When an O atom (bonded to 4 Zn; 3.54 Å from the defect) at an O vacancy (charge +2; the missing O was bonded to 1 Ga and 2 Zn; nearest metals Zn at 2.2 Å, Zn at 2.3 Å, Ga at 2.7 Å, Ga at 3.1 Å and Zn at 3.3 Å) in amorphous GaZnO_x (Ga/Zn = 1/5) is calculated with LAK on r²SCAN geometries (remark: such values missed their lab check; a learned potential made the glass; includes a lasting rearrangement of the glass), the quadrupole coupling C_Q of ¹⁷O is 2.51 MHz.

When Li interstitial at a threading edge dislocation in CSi (No. 186) (polytype 4H, 1/3⟨11-20⟩(1-100) slip system, ξ = [0001], minimum-energy core among those found, linear defect density of 1 per 10.1 Å) is calculated with HSE06 on r²SCAN geometries (remark: not checked against measurements), the most stable charge state (at the core, Fermi level at mid-gap) is -1 e, the most stable charge state (in the bulk, Fermi level at mid-gap) is 1 e and the transition level above the bulk valence band (+1/-1, at the core) is 1.38 eV.